Simulation summary

Cu10GaAl6 in P-31m | r²SCAN | L* (CIELAB colour): 83 | a* value: -1 | CIELAB yellow-blue coordinate b*: -2 | chroma in the CIE L*a*b* colour space: 3
CaAgAu2Zn2 in P-3m1 | r²SCAN | reflectance trough wavelength: 720 nm | reflectance at the dip: 70 %
Rh5AuGa4 in P4/mmm | r²SCAN | N(E_F) with SOC: 0.30 per eV per atom
Rb2SrMnF6 in Fm-3m | HSE06 | max. abs. magnetic moment per Mn atom (within atomic spheres): 4.27 Bohr magnetons
LaIrPdGe2 in P4/nmm | r²SCAN | N_5d(E_F) of La in states/(eV·La atom): 0.61 | N_4f(E_F) of La in states/(eV·La atom): 0.070 | N_5d(E_F) of Ir in states/(eV·Ir atom): 0.27 | N_4d(E_F) of Pd in states/(eV·Pd atom): 0.18 | N_4s(E_F) of Ge in states/(eV·Ge atom): 0.043 | N_4p(E_F) of Ge in states/(eV·Ge atom): 0.27
Ba2Ni3Al9 in C2/c | r²SCAN | resistivity × MFP, worst axis: 71.8 ×10⁻¹⁶ Ω m²
La2ScIr4Ge3 in P-4m2 | r²SCAN | density of states at the Fermi energy: 0.50 per eV per atom
Ti5TaRh4 in P4/mmm | r²SCAN | real part of the dielectric function at 633 nm: 1.8 | imaginary relative permittivity (2nk) at 633 nm: 16
Na4MgGe2S6 in C2 | HSE06 | calculated band gap: 3.63 eV
Fe3Rh4Ir2 in C2/m | r²SCAN | N_3d(E_F) of Fe in states/(eV·Fe atom): 0.73 | N_4d(E_F) of Rh in states/(eV·Rh atom): 0.97 | N_5d(E_F) of Ir in states/(eV·Ir atom): 0.87
LiSm2OsO6 in P2_1/c | r²SCAN shifted to the HSE06 gap (remark: 4f levels left out) | calculated onset–gap separation (E_onset − E_gap): 0.26 eV | direct absorption onset at α = 10 μm⁻¹: 2.88 eV | α_direct at λ = 589 nm: 0.00 per μm | ideal solar cell efficiency for a 0.5 μm thick absorber with direct absorption only: 8.2 %
Pt2AgZn6 in C2/m | r²SCAN | interband ε_2 at 3 eV: 9.5 | interband ε_2 at 5 eV: 6.3
Au5GaSb in P4/mmm | r²SCAN | interband ε_2 at 0.5 eV: 100 | interband ε_2 at 0.75 eV: 78 | interband ε_2 at 1 eV: 66 | interband ε_2 at 1.25 eV: 37 | interband ε_2 at 1.5 eV: 27 | interband ε_2 at 2 eV: 14
C15H13Cl2NO2 in P-1 | HSE06 | calculated smallest direct gap: 4.04 eV | calculated E_g (with SOC): 3.99 eV
LaAg10Zn2 in Fmmm | r²SCAN | electric field gradient V_zz at La: -1.78 ×10²¹ V/m² | η of the EFG at La: 0.95 | abs(C_Q) for La: 8.89 MHz | highest pure quadrupole resonance frequency of lanthanum: 1.72 MHz | electric field gradient V_zz at Zn: -1.90 ×10²¹ V/m² | η of the EFG at Zn: 0.09
Bi2MgInO6 in R3 | r²SCAN | net spin moment μ_S from a spin-orbit calculation: 1.00 μB per formula unit
TeSe2 in R-3m | r²SCAN+rVV10 shifted to the HSE06 gap | ordinary-ray index of refraction at a wavelength of 589 nm: 5.32 | refractive index n_c at 589 nm: 5.73
La3Pd20Si6 in Fm-3m | r²SCAN | electric field gradient V_zz at Si: 1.32 ×10²¹ V/m² | η of the EFG at Si: 0.00
BaMgZnSi2 in I-4m2 | r²SCAN | interband ε_2 at 3 eV: 19 | interband ε_2 at 5 eV: 7.1
Hf6ZnSb2 in P-62m | r²SCAN | unscreened Drude plasma frequency ħω_p: 2.82 eV | lowest of the three principal unscreened plasma energies: 1.78 eV | lowest-energy plasmon: 17.76 eV | solar absorptivity of the opaque material: 47 % | daylight transmittance of a 10 nm film: 23 % | spectral width of the hyperbolic regime: 0.00 eV
Zn2Pt2O7 in Fd-3m | HSE06 | calculated single-spin-channel band gap: 3.96 eV
Mn3Cr3O8 in C2/m | r²SCAN+U | K/G: 2.95 | longitudinal sound velocity: 7.30 km/s | sound velocity v_T (shear mode): 3.53 km/s | Debye-averaged speed of sound: 3.96 km/s | Debye temperature (Θ_D): 533 K | κ_min: 1.6 W/(m K)
CrTh3N6 in Cmc2_1 | r²SCAN | Bader volume averaged over Cr sites: 8.0 Å3 | Bader volume averaged over Th sites: 18.8 Å3 | Bader volume averaged over N sites: 15.1 Å3
TmPdAl in Pnma | r²SCAN | shear elastic modulus: 37.3 GPa | Young's modulus: 100 GPa | Poisson's coefficient ν: 0.35 | crystallographic density D_x: 8.78 g/cm3 | B: 110 GPa | universal anisotropy: 0.77